DFT results

a bilayer of PtSSe (Se-Pt-S from the bottom) on GaS midway between AbbA BaC and AbbA CbA stacking (stacking order: bottom → top, anions: uppercase, in-plane lattices: strained to match) was studied in HSE06-D3(BJ) on r2SCAN+rVV10 geometries (remark: not checked against measurements; sensitive to the layer spacing, which this method didn't relax), where its ΔE vs. AbbA BaC stacking equals 20.96 meV per unit cell.